Computed values

Within PBEsol, the $\mathrm{V_{C}}^{0}$ defect (next to 3 Nb and 3 Ta) in Ta$_{2}$NbC$_{3}$ (P-3m1) (supercell size: 24 atoms) is found to have a density of electronic states g(E) within roughly 0.4 eV on either side of the Fermi level of 0.358 states/eV per atom.
InAlGa2O6 (R3, No. 146) was studied in LDA, where its effective mass of electrons equals 0.24 m_e.
The (001) facet of rutile-type CaBr$_{2}$ (6.6 Å slab) was studied in PBEsol, where its IP equals 5.82 eV.
Hf$_{2}$ZrTiCl$_{16}$ (P1) was studied in SevenNet-0+D3(BJ) (machine-learned potential), where its mean atomic volume equals 26.1 Å³/atom.
Within PBE, RhNiAl$_{2}$ (P4/mmm) is found to have a lowest zone-center optical phonon frequency (negative if imaginary) of 145.5 cm^-1.
The (11-20) facet of CoPd (P-6m2) (9.3 Å slab) was studied in PBE, where its workfunction equals 4.26 eV.
Within PBEsol, the $\mathrm{V_{As}}^{0}$ defect in Al$_{3}$P$_{2}$As (P3m1) (supercell size: 24 atoms) (remark: doubtful: the moment doesn't fit the electron count, so bands are partly filled on this k-mesh) is found to have a total magnetic moment per cell of 0.778 μB and a largest single-site spin moment (m$_{max}$) of 0.173 μB.
Within r2SCAN, Na$_{2}$Cu$_{2}$TeO$_{6}$ (C2/m) is found to have a largest single-site spin moment (m$_{max}$) of 0.650 μB.
Within PBEsol, the (11-20) facet of B$_{2}$CS (R3m) (4.3 Å slab) is found to have a workfunction of 4.79 eV.
Within PBE, the $\mathrm{N_{O}}$ defect (site 1 of 2) in YInO$_{3}$ (R32) (1/18 substitution) is found to have a unit-cell edge length a of 5.674 Å, a cell parameter along the c axis of 15.27 Å, a mean dopant–neighbour distance over the 4 closest atoms of 2.298 Å and an atomic volume change ΔΩ/Ω$_{0}$ of 0.863 %.
A sheet of tetradymite-type Bi$_{2}$Se$_{2}$Te (2-layer) was studied in PBE+D3(BJ), where its cleavage energy E$_{cl}$ equals 0.42 J/m^2.
The (11-20) facet of ScCu$_{2}$AlO$_{4}$ (P-3m1) (7.5 Å slab) was studied in HSEsol, where its computed band gap equals 3.02 eV.
ScTaO$_{4}$ (Cmc2$_{1}$) was studied in revPBE, where its effective mass of electrons equals 2.22 m_e.
Within PBE+D3(BJ), a sheet of InSbTe$_{3}$ (R3m) (3-layer) is found to have a ⟨d$_{NN}$⟩ of 2.973 Å, an out-of-plane distance between the outermost atoms of 26.66 Å and an average layer-to-layer distance of 9.787 Å.
Within PBEsol, the (11-20) surface of ZnGeN2 (R3m) (8.0 Å film) is found to have a ⟨d$_{NN}$⟩ of 1.846 Å, a slab thickness between the outermost nuclei of 6.921 Å and a minimum atomic pair distance r$_{min}$ of 1.742 Å.
ordered Hf$_{0.25}$Zr$_{0.75}$N (C2/m) was studied in r2SCAN, where its density of electronic states g(E) within roughly 0.4 eV on either side of the Fermi level equals 0.317 states/eV per atom.